Q: What does PBEsol give for Ba2PdAuP2 [P-6m2] (at 4 GPa)?
A: The mean atomic volume is 23 Å³ per atom.

Q: What does vdW-DF3-opt2 give for SnPb<sub>3</sub>S<sub>2</sub>Te<sub>2</sub> [P3m1] (at 6 GPa)?
A: The mean atomic volume is 27 Å³ per atom.

Q: What does mBEEF give for CuNb [P4/mmm]?
A: The mean atomic volume is 14 Å³ per atom.

Q: What does LDA give for Cd<sub>2</sub>MgSTe<sub>2</sub> [Cm]?
A: The mean atomic volume is 29 Å³ per atom.